Simulation summary

When HgCdMg<sub>2</sub>Te<sub>2</sub>Se<sub>2</sub> (space group P1, #1) is calculated with GLLB-SC, the computed bandgap is 2.13 eV.
When Cu<sub>4</sub>Ni<sub>3</sub>Co(11-20) surface (space group R3m, #160) (3.7 Å thick film) is calculated with r2SCAN, the surface energy γ is 2.15 J/m^2.
When a neutral Br vacancy (site 2 of 2) in Na2PbMnBr6 (space group R3) (30-atom cell) is calculated with HISS, the computed widest DOS gap near the Fermi level E<sub>F</sub> is 2.428 eV, the computed HOMO-LUMO gap is 1.501 eV, the total spin moment per cell is 14 μ_B and the largest on-site spin moment is 4.690 μ_B.
We ran r2SCAN on an Au dopant on an Ag site in Al<sub>2</sub>Ag<sub>3</sub>La (space group P6/mmm, #191) (x_Au = 11.1%) and found that its cell parameter a is 5.766 angstrom, its length of lattice vector c is 4.231 angstrom, its average bond length at the dopant site (8 nearest neighbors) is 2.768 angstrom and its relative change in volume per atom is -0.116 %.
When Ti<sub>3</sub>Zr<sub>3</sub>SiAs<sub>2</sub>(10-10) surface (space group P-62m, #189) (12.0 Å thick film) is calculated with HSE06, the work function φ is 3.65 eV.
When Cu<sub>3</sub>NiCo<sub>4</sub> (space group R-3m, #166) is calculated with PBEsol, the density of electronic states g(E) within roughly 0.4 eV on either side of the Fermi level is 1.093 states/eV per atom, the spin polarization P close to the Fermi level is -66.09 % and the largest on-site spin moment is 1.634 μ_B.
When ZrSrAs<sub>2</sub>O<sub>8</sub> (space group C2/m, #12) is calculated with r2SCAN, the Hill shear modulus is 36.27 GPa, the E<sub>Hill</sub> is 89.40 GPa, the Poisson's ratio (Hill) is 0.232, the polycrystalline longitudinal sound velocity is 4.968 km s⁻¹, the transverse sound velocity v<sub>t</sub> of the polycrystalline aggregate is 2.933 km s⁻¹ and the Debye temperature from elastic constants is 392.4 K.
We ran mTASK on the (001) surface of Pd2Al (space group Pnma) (7.8 Å film) and found that its work function φ is 4.00 eV.
When CoSb<sub>2</sub>F<sub>12</sub> (space group P-1, #2) is calculated with rVV10, the bulk modulus B<sub>0</sub> is 25 GPa.
We ran PET-MAD-S 1.6 (machine-learned potential) on the (010) surface of Au3GaSn (space group P21/m) (6.3 Å film) and found that its surface energy γ is 0.78 J/m^2.
When SrMgZn3O5 (space group Cm) is calculated with r2SCAN, the density is 5.645 g/cm³, the mean nearest-neighbour (NN) spacing is 2.116 angstrom, the cell parameter a is 10.07 angstrom, the lattice constant b is 3.096 angstrom, the length of lattice vector c is 8.114 angstrom and the interaxial angle β in the conventional cell is 115.5 deg.
When Sc2AgGa (space group P4/mmm) is calculated with PBEsol, the bulk modulus B<sub>0</sub> is 89 GPa.
When neutral antisite Ga on the In sublattice (site 1 of 2) in Al<sub>3</sub>GaIn<sub>4</sub>Sb<sub>8</sub> (space group R3m, #160) (32 atoms per supercell) is calculated with r²SCAN+SOC, the computed HOMO-LUMO gap is 0.184 eV.
When a Mo dopant on a Cr site (site 1 of 2) in Cr<sub>2</sub>BiAgO<sub>8</sub> (space group I-4, #82) (1 of 8 replaced) is calculated with HSE06 (remark: doubtful: it includes the strain energy of another functional's geometry), the substitution energy is -2.39 eV.
When Ga<sub>2</sub>ZnAu<sub>2</sub>La(10-10) surface (space group P-3m1, #164) (11.4 Å thick film) is calculated with PBEsol, the work function φ is 4.45 eV.
We ran M08-SO on Cs2AgCoI5Cl (space group Cm) and found that its computed bandgap is 3.90 eV.